Compound & Space group & Case & Functional & Remark & Result \\
\hline
3C-SiC & F-43m & interstitial Zn, charge +2, no free-carrier scattering, 1e20 defects/cm³ & PBEsol (partly with r2SCAN force constants) + T-matrix and Boltzmann transport & the same calculation in r2SCAN missed its lab check on dopants that give free carriers; the defect's scattering is probably a little low; may not be converged in the phonon mesh & lattice thermal conductivity κL at room temperature with the defect modeled as a massless force-constant perturbation 279 W m⁻¹ K⁻¹ \\
zinc-blende GaP & F-43m & B on P's site, charge -2, no free-carrier scattering, 1e20 defects/cm³ & HSE06 (partly with r2SCAN force constants) + T-matrix and Boltzmann transport & the same calculation in r2SCAN missed its lab check on dopants that give free carriers & lattice thermal conductivity κL at room temperature in the mass-only approximation for defect scattering 106 W m⁻¹ K⁻¹ \\
indium mononitride (InN) & - & As atom occupying an In lattice site, +2 charge state, 1 × 10²⁰ defects per cm³, excluding scattering by free carriers, isotropic average & HSE06 (partly with r2SCAN force constants) + T-matrix and Boltzmann transport & the same calculation in r2SCAN missed its lab check on dopants that give free carriers; the defect's scattering is probably a little low & LTC at room temperature with the defect modelled solely by changes in interatomic force constants 74.9 W m⁻¹ K⁻¹ \\
bixbyite indium sesquioxide & - & N atom occupying an O lattice site, defect charge +3, 2S = 2, N in a relaxed off-centre position, n_def = 1×10²⁰ cm⁻³, phonon-carrier scattering not included & PBEsol (partly with r2SCAN force constants) + T-matrix and Boltzmann transport & the same calculation in r2SCAN missed its lab check on dopants that give free carriers; leaves out scattering by the defect's spin or reorientation; rough, as an atom is too loosely held to be harmonic & lattice thermal conductivity κL at room temperature in the mass-only approximation for defect scattering 12.8 W m⁻¹ K⁻¹ \\
zinc-blende Ge0.5Si0.5 & - & C atom occupying a Si lattice site, ordered model, charge q = 0 & HSE06 (partly with r2SCAN force constants) + T-matrix and Boltzmann transport & the same calculation in r2SCAN missed its lab check; the real, disordered material conducts heat much less well & lattice thermal conductivity at room temperature for a defect concentration of 1 × 10¹⁷ cm⁻³ 133 W m⁻¹ K⁻¹; 300 K lattice thermal conductivity at a defect density of 1E18 cm-3 132 W m⁻¹ K⁻¹; lattice thermal conductivity at room temperature for a defect concentration of 1 × 10¹⁹ cm⁻³ 125 W m⁻¹ K⁻¹; phononic thermal conductivity at room temperature with 1 × 10²⁰ defects per cubic centimeter 92.8 W m⁻¹ K⁻¹; 300 K lattice thermal conductivity at a defect density of 1E21 cm-3 47.2 W m⁻¹ K⁻¹ \\
aluminium nitride (AlN) & - & Cl at an interstitial site, +1 charge state, 1 × 10²⁰ defects per cm³, excluding scattering by free carriers, isotropic average & r2SCAN + T-matrix and Boltzmann transport & this method missed its lab check on dopants that give free carriers; the defect's scattering is probably a little low & lattice thermal conductivity κL at room temperature with the defect modeled as a massless force-constant perturbation 159 W m⁻¹ K⁻¹ \\
sapphire (aluminium oxide) & - & Zn atom occupying an Al lattice site, net charge -1 per defect, number density 1 x 10^20/cm^3, scattering by free charge carriers excluded & PBEsol (partly with r2SCAN force constants) + T-matrix and Boltzmann transport & the same calculation in r2SCAN missed its lab check on dopants that give free carriers; the defect's scattering is probably a little low & κ_lat perpendicular to c at room temperature 29.2 W m⁻¹ K⁻¹; lattice thermal conductivity along the c axis at room temperature 29.5 W m⁻¹ K⁻¹ \\
diamond (carbon) & - & N at an interstitial site, charge state +1, free-carrier scattering neglected & r2SCAN + T-matrix and Boltzmann transport & this method missed its lab check on dopants that give free carriers; rough, as it's largely extrapolated to long waves & 300 K lattice thermal conductivity at a defect density of 1E21 cm-3 139 W m⁻¹ K⁻¹ \\
magnesium monoxide (MgO) & - & Hf atom occupying a Mg lattice site, net charge +2 per defect, number density 1 x 10^20/cm^3, scattering by free charge carriers excluded & PBEsol (partly with r2SCAN force constants) + T-matrix and Boltzmann transport & the same calculation in r2SCAN missed its lab check on dopants that give free carriers & lattice thermal conductivity κL at room temperature in the mass-only approximation for defect scattering 42.3 W m⁻¹ K⁻¹ \\
β-Si3N4 & P63/m & Er on Si's site, charge -1, no free-carrier scattering, 1e20 defects/cm³ & r2SCAN + T-matrix and Boltzmann transport & this method missed its lab check on dopants that give free carriers; the defect's scattering is probably a little low; this method makes the pure crystal's conductivity far too high & κ_lat perpendicular to c at room temperature 37.9 W m⁻¹ K⁻¹; lattice thermal conductivity along the c axis at room temperature 71.4 W m⁻¹ K⁻¹ \\
boron nitride (BN) & #216 & Ga atom occupying a B lattice site, neutral charge state, defect density 1×10²⁰ cm⁻³ & PBEsol (partly with r2SCAN force constants) + T-matrix and Boltzmann transport & the same calculation in r2SCAN missed its lab check & lattice thermal conductivity κL at room temperature in the mass-only approximation for defect scattering 368 W m⁻¹ K⁻¹; LTC at room temperature with the defect modelled solely by changes in interatomic force constants 587 W m⁻¹ K⁻¹ \\
IGZO (ZnInGaO4) & #160 & La atom occupying an In lattice site, ordered model, charge q = 0, n_def = 1×10²⁰ cm⁻³ & r2SCAN + T-matrix and Boltzmann transport & this method missed its lab check; the real, disordered material conducts heat much less well & κ_lat perpendicular to c at room temperature 24.1 W m⁻¹ K⁻¹; lattice thermal conductivity along the c axis at room temperature 17.9 W m⁻¹ K⁻¹ \\